First-principles data

Crystal  Space group  System  Theory  Remark  Calculated direct gap Eg,dir [eV]
InGaAl3P5  Imm2  +0.5% biaxial strain in the (001) plane  HISS  -  2.601
Au2CaSiSe2Te2  C2  -  SCAN  doubtful: the cell's symmetry or starting geometry may have kept it from a lower structure  0.398